Calculations on In5Ag2Mg4 (No. 10) with r²SCAN yield an average atomic basin volume of magnesium from Bader analysis of 7.1 Å^3, an average atomic basin volume of silver from Bader analysis of 28.3 Å^3 and an average atomic basin volume of indium from Bader analysis of 31.1 Å^3.

With r2SCAN+rVV10, we obtain for C14H26Cl4Hg2N2O4P2S2 (No. 2) an average atomic basin volume of nitrogen from Bader analysis of 14.1 Å^3, an average atomic basin volume of hydrogen from Bader analysis of 6.2 Å^3, an average atomic basin volume of mercury from Bader analysis of 22.7 Å^3, an average atomic basin volume of carbon from Bader analysis of 9.8 Å^3, an average atomic basin volume of phosphorus from Bader analysis of 4.4 Å^3 and an average atomic basin volume of oxygen from Bader analysis of 14.5 Å^3.